DFT results

niobium trialuminide in I4/mmm, V_Al–N complex, energetically most favorable Al site, N adjacent to 3 Al and 2 Nb by r2SCAN (remark: not checked against measurements) → ZPE-uncorrected E_bind(N_i–vacancy) with attraction taken as positive 1.37 eV, binding energy Eb between the vacancy and the N interstitial (zero-point vibrations included, positive if binding is favourable) 1.36 eV